crystal  symmetry  case  theory  directionally averaged hole effective mass (harmonic mean) [m₀]
monoclinic C4MnNS5  No. 15  external pressure of 4 GPa  rVV10  0.977